Simulation summary

Crystal; System; Functional; Remark; Bader atomic charge of the O atom taking part in the reaction, at the transition state [e]; Bader atomic charge of the Mo atom taking part in the reaction, at the transition state [e]; Bader atomic charge of the C atom taking part in the reaction, at the transition state [e]
amorphous SiO2 with 4.1 OH per nm²; "reaction [C8H18O3P]* + Mo(CO)6 → [C8H18O3P]Mo(CO)5* + CO at a full inhibitor layer of octylphosphonic acid (bound by OctPO3H2 + OH* → PC8H18O3* + H2O; 4.1 per nm²), less one molecule per cell,, 1.45 nm² cell"; r2SCAN+rVV10; "an unconfirmed saddle; one patch of a glass that a learned potential made; the reference layer relaxed to a lower form; the slab has a lower form"; -1.53; 1.48; 1.12